First-principles data

Calculations on CuInSiS<sub>4</sub> in No. 82 with r²SCAN yield a mass-specific isochoric heat capacity at 298 K of 0.454 J g⁻¹ K⁻¹.

With r²SCAN+rVV10, we obtain for Ga<sub>4</sub>SnSb<sub>2</sub>Se in No. 121 a mass-specific isochoric heat capacity at 298 K of 0.264 J g⁻¹ K⁻¹.

With r²SCAN+U, we obtain for Sr<sub>2</sub>Cr<sub>3</sub>O<sub>8</sub> in No. 2 a mass-specific isochoric heat capacity at 298 K of 0.534 J g⁻¹ K⁻¹.

With r²SCAN, we obtain for Zn<sub>4</sub>MnOS<sub>4</sub> in No. 8 a mass-specific isochoric heat capacity at 298 K of 0.481 J g⁻¹ K⁻¹.